Simulation summary

PET-OMat-S (machine-learned potential) gives PdNi5 (space group P-6m2) a second-order elastic constant C44 of 48.50 GPa, a VRH Poisson's ratio of 0.345, a longitudinal sound velocity v_l (polycrystalline) of 5.452 km s⁻¹, a polycrystalline shear wave velocity of 2.651 km s⁻¹ and a θ_D^el of 390.5 K.